Ce3AgGeS7 [P63] was studied in r²SCAN, where its energy above the convex hull equals 0.0 meV/atom, its cohesive energy per atom equals 4.97 eV atom⁻¹ and its density ρ equals 5.01 g cm⁻³.

orthorhombic RhF4 [#43] was studied in r²SCAN, where its ratio of bulk modulus to shear modulus equals 1.83, its longitudinal sound velocity equals 3.82 km/s, its shear wave velocity equals 2.15 km/s, its mean sound speed equals 2.39 km/s, its Debye temperature θ_D equals 306 K and its lower limit of lattice thermal conductivity equals 0.84 W m-1 K-1.

monoclinic La2N2S [#15] was studied in r²SCAN, where its rigidity modulus equals 54.6 GPa, its Young's modulus (Y) equals 137 GPa, its Poisson ratio equals 0.25, its density ρ equals 5.86 g cm⁻³, its bulk modulus B equals 90.4 GPa and its universal anisotropy index A^U equals 0.31.

Gd2PCl2 [P-3m1] was studied in r²SCAN+rVV10, where its electric field gradient V_zz at Cl equals -1.17 ×10²¹ V/m², its quadrupole asymmetry parameter for chlorine equals 0.06, its Cl quadrupolar coupling magnitude equals 2.30 MHz and its position of the highest-frequency peak in the chlorine NQR spectrum equals 1.15 MHz.

tetragonal Sc5TiCu4 [#123] was studied in r²SCAN, where its shortest Sc–Cu bond length equals 2.79 Å and its shortest Sc–Ti bond length equals 3.08 Å.

tetragonal Sr2NiAl4Ge2 [#139] was studied in r²SCAN, where its shortest Ni–Al bond length equals 2.48 Å, its shortest Al–Ge bond length equals 2.72 Å and its shortest Sr–Ge bond length equals 3.10 Å.

Within r²SCAN, monoclinic Ni2Pd8Ag [#12] is found to have a DOS at the Fermi level of 0.69 per eV per atom.

Within r²SCAN+U, orthorhombic ZnVO3 [#63] is found to have a compression modulus of 134 GPa.

tetragonal Cs2CuHgF6 [#139] was studied in r²SCAN+U, where its volume magnetization μ_0M equals 0.066 T.

LiGaCl4 [P21/c] was studied in r²SCAN, where its m_h at 16° to the (100) plane normal equals 5.3 m0, its hole effective mass along the b axis equals 6.3 m0 and its valence-band hole effective mass at an angle of 16° to c equals 15 m0.

The 121Sb Mössbauer spectrum of MgPd5Sb [P4/mmm] was studied in r²SCAN, where its isomeric shift of Sb referred to InSb equals 1.75 mm/s, its nuclear quadrupole coupling constant of antimony equals 1.65 mm/s, its electric field gradient V_zz at Sb equals -3.76 ×10²¹ V/m² and its quadrupole asymmetry parameter for antimony equals 0.00.

Within r²SCAN, orthorhombic Au8Ga3 [#65] is found to have an avg. Bader vol. (Au) of 22.0 Å^3 and an avg. Bader vol. (Ga) of 11.8 Å^3.

monoclinic Y6Pt2Te3Se [#12] was studied in r²SCAN+rVV10, where its elastic constant C11 equals 113 GPa, its elastic constant C12 equals 42.5 GPa, its elastic constant C13 equals 50.2 GPa, its elastic constant C22 equals 112 GPa, its elastic constant C23 equals 52.5 GPa and its elastic constant C33 equals 109 GPa.

Within r²SCAN+rVV10, monoclinic K2Sc2NpS6 [#12] is found to have an electron effective mass m_n* (density of states) of 5.6 m0, an effective DOS N_c (T = 300 K) of 3.4e+20 per cm³, a spacing of the two lowest conduction bands in the spin channel of the CBM of 0.01 eV, an effective mass of holes of 7.3 m0, a valence-band density-of-states effective mass of 7.5 m0 and an effective density of states in the valence band at 300 K of 5.2e+20 per cm³.

tetragonal CaLa2Ir2 [#127] was studied in r²SCAN (remark: metallic, and in good metals electrons carry most of the heat), where its ratio of bulk modulus to shear modulus equals 3.40, its longitudinal sound velocity equals 3.43 km/s, its shear wave velocity equals 1.57 km/s, its mean sound speed equals 1.77 km/s, its Debye temperature θ_D equals 180 K and its lower limit of lattice thermal conductivity equals 0.43 W m-1 K-1.

monoclinic Ag2HgSnTe2Se2 [#5] was studied in r²SCAN+rVV10, where its rigidity modulus equals 12.1 GPa, its Young's modulus (Y) equals 32.7 GPa, its Poisson ratio equals 0.35, its density ρ equals 6.52 g cm⁻³, its bulk modulus B equals 36.3 GPa and its universal anisotropy index A^U equals 1.3.